Computed values

orthorhombic Ba1 Fe1 Te3 (Aea2, No. 41)
functional: r2SCAN+rVV10
E_form: -0.8 eV per atom